First-principles data

Calculations on amorphous C38B34Si28 at 2.035 g/cm³ with DFT-r2SCAN (remark: a learned potential made the glass) yield a static dielectric constant of 14.187.
With DFT-r2SCAN, we obtain for amorphous Ge35Te65 (remark: a learned potential made the glass) a static dielectric constant of 28.086.
Calculations on Zn0.39Sn0.34Ga0.27Ox glass with DFT-r2SCAN (remark: a learned potential made the glass) yield a static dielectric constant of 13.618.
With DFT-r2SCAN, we obtain for Ge0.75Nb0.18Bi0.07Ox glass (remark: a learned potential made the glass) a static dielectric constant of 8.983.
Calculations on Zr0.74Hf0.2Ba0.06Ox glass with DFT-r2SCAN (remark: a learned potential made the glass) yield a static dielectric constant of 21.266.
With DFT-r2SCAN, we obtain for amorphous Ti49Ge39Si12 oxide (remark: a learned potential made the glass) a static dielectric constant of 10.071.
Calculations on Zn0.64In0.22Zr0.14Ox glass with DFT-r2SCAN (remark: a learned potential made the glass) yield a static dielectric constant of 16.072.
Calculations on Si0.47Zn0.36Al0.17Ox glass with DFT-r2SCAN (remark: a learned potential made the glass) yield a static dielectric constant of 6.849.
Calculations on Zr0.5Hf0.36Mg0.14Ox glass with DFT-r2SCAN (remark: a learned potential made the glass) yield a static dielectric constant of 20.496.
Calculations on amorphous Zn35In22Si22Sn21 oxide with DFT-r2SCAN (remark: a learned potential made the glass) yield a static dielectric constant of 12.578.
With DFT-r2SCAN, we obtain for amorphous La57Si31Al6Y6 oxynitride with 29% N (remark: a learned potential made the glass) a static dielectric constant of 20.524.
Calculations on lanthanum aluminum oxynitride glass (La0.55Al0.45O0.75N0.5) with DFT-r2SCAN (remark: a learned potential made the glass) yield a static dielectric constant of 22.246.
Calculations on silicon barium yttrium oxynitride glass (Si0.54Ba0.38Y0.08O0.725N0.57) with DFT-r2SCAN (remark: a learned potential made the glass) yield a static dielectric constant of 12.390.
Calculations on hafnium zirconium oxynitride glass (Hf0.91Zr0.09O1.106N0.596) with DFT-r2SCAN (remark: a learned potential made the glass) yield a static dielectric constant of 23.436.
Calculations on S0.39As0.33Se0.28 glass with DFT-r2SCAN (remark: a learned potential made the glass) yield a static dielectric constant of 8.120.
With DFT-r2SCAN, we obtain for silicon strontium boron oxynitride glass (Si0.63Sr0.24B0.13O0.598N0.731) (remark: a learned potential made the glass) a static dielectric constant of 8.880.